| crystal | case | method | remark | result |
|---|---|---|---|---|
| tellurium-doped AlP (F-43m) with a dopant concentration of 3.8×10²⁰ atoms/cm³ (1.56% of the phosphorus replaced) | periodic array of neutral dopants, at the undoped r2SCAN lattice, no spin-orbit coupling | HSE06 on r²SCAN geometries | not checked against measurements | number of conduction-band electrons per donor 1; theoretical band gap Eg of the undoped host 2.286 eV |
| selenium-doped GaSb (F-43m) with a dopant concentration of 5.5×10²⁰ atoms/cm³ (3.12% of the antimony replaced) | periodic array of neutral dopants, at the undoped r2SCAN+rVV10 lattice, no spin-orbit coupling | DFT-r2SCAN | not checked against measurements | number of conduction-band electrons per donor 1 |
| Ga-doped wurtzite CdSe (P6₃mc) with Ga on 2.78% of the Cd sites (4.9×10²⁰ cm⁻³) | periodic array of neutral dopants, at the undoped r2SCAN+rVV10 lattice, no spin-orbit coupling | LAK on r²SCAN geometries | not checked against measurements | number of conduction-band electrons per donor 1 |
| heavily oxygen-doped AlN (P63mc, 2.78% of the nitrogen replaced, 1.3×10²¹ dopant atoms/cm³) | periodic array of neutral dopants, at the undoped r2SCAN lattice, no spin-orbit coupling | DFT-r2SCAN | not checked against measurements | number of conduction-band electrons per donor 1 |
| BP (F-43m) with Si on 3.12% of the B sites (1.3×10²¹ cm⁻³) | periodic array of neutral dopants, at the undoped r2SCAN lattice, no spin-orbit coupling | LAK on r²SCAN geometries | not checked against measurements | number of conduction-band electrons per donor 1 |
| Zn2SnO4 (P4122) with 3.12% of the Zn atoms replaced by Hf (7.7×10²⁰ cm⁻³) | periodic array of neutral dopants, site beside 6 O, at the undoped r2SCAN lattice, no spin-orbit coupling | TASK on r²SCAN geometries | not checked against measurements | number of conduction-band electrons per donor 2 |
| selenium-doped AlP (F-43m) with a dopant concentration of 7.6×10²⁰ atoms/cm³ (3.12% of the phosphorus replaced) | periodic array of neutral dopants, at the undoped r2SCAN lattice, no spin-orbit coupling | TASK on r²SCAN geometries | not checked against measurements | number of conduction-band electrons per donor 1 |
| tellurium-doped AlAs (F-43m) with a dopant concentration of 3.4×10²⁰ atoms/cm³ (1.56% of the arsenic replaced) | periodic array of neutral dopants, at the undoped r2SCAN lattice, no spin-orbit coupling | LAK on r²SCAN geometries | not checked against measurements | number of conduction-band electrons per donor 1 |
| 3C-SiC (F-43m) with S on 1.56% of the Si sites (7.6×10²⁰ cm⁻³) | periodic array of neutral dopants, at the undoped r2SCAN lattice, site symmetry -43m, no spin-orbit coupling | HSE06 on r²SCAN geometries | not checked against measurements; another form is close in energy, and other methods may prefer it | number of conduction-band electrons per donor 2 |
| germanium-doped α-Ga2O3 (R-3c), 6.25% Ga-site substitution, 2.6×10²¹ cm⁻³ | periodic array of neutral dopants, at the undoped r2SCAN lattice, no spin-orbit coupling | LAK on r²SCAN geometries | not checked against measurements | number of conduction-band electrons per donor 1 |
| germanium-doped InSb (F-43m) with a dopant concentration of 4.5×10²⁰ atoms/cm³ (3.12% of the indium replaced) | periodic array of neutral dopants, at the undoped r2SCAN+rVV10 lattice, no spin-orbit coupling | LAK on r²SCAN geometries | not checked against measurements | number of conduction-band electrons per donor 1 |
| Si3Ge (P-4m2) with Bi on 0.521% of the Si sites (1.9×10²⁰ cm⁻³) | ordered alloy, periodic array of neutral dopants, site beside 2 Si and 2 Ge, at the undoped r2SCAN lattice, site symmetry mm2, no spin-orbit coupling | TASK on r²SCAN geometries | not checked against measurements; another form is close in energy, and other methods may prefer it | number of conduction-band electrons per donor 1 |
| R3m-phase InGaZnO4 doped on the Zn site at Ti/(Ti + Zn) = 25 at.% (3.1×10²¹ Ti atoms/cm³) | crystal with Ga and Zn in separate layers, periodic array of neutral dopants, at the undoped r2SCAN lattice, site symmetry m, no spin-orbit coupling | HSE06 on r²SCAN geometries | not checked against measurements; another form is close in energy, and other methods may prefer it; one dopant per cell can't show mixed charge states | number of conduction-band electrons per donor 1 |
| 2H-MoSe2 (P63/mmc) with Cl on 6.25% of the Se sites (2.0×10²¹ cm⁻³) | bulk layered crystal, periodic array of neutral dopants, at the undoped r2SCAN+rVV10 lattice, site symmetry 3m, no spin-orbit coupling | r²SCAN on r²SCAN+rVV10 geometries | not checked against measurements; another form is close in energy, and other methods may prefer it; one dopant per cell can't show mixed charge states | number of conduction-band electrons per donor 1 |
| rutile GeO2 (P42/mnm) with Ta at 4.17% of the Ge positions and a dopant density of 1.5 × 10²¹ /cm³ | periodic array of neutral dopants, at the undoped r2SCAN lattice, no spin-orbit coupling | DFT-r2SCAN | not checked against measurements; one dopant per cell can't show mixed charge states; dopant states pin the Fermi level, so the carrier count is an estimate | number of conduction-band electrons per donor 0.11 |